When TiF4/NH3/H2 thermal ALD of TiN (dosed in that order) on N/Ti-terminated TiN(100) (doses: 10 Pa for 2 s then 100 Pa for 10 s then 100 Pa for 10 s, with 5 s purges) is calculated with a mean-field microkinetic model on optB88-vdW//rev-vdW-DF2 (worse than guessing on published processes) (remark: this model missed its lab check; the model lacks some of a nitride's states, so a lack of growth may be false; no growth of TiN; that may be false, as this functional puts deposition too far uphill), the net areal density of N atoms added per cycle at 400 °C is 0.00 atoms/nm² and the net areal density of Ti atoms added per cycle at 400 °C is 0.00 atoms/nm².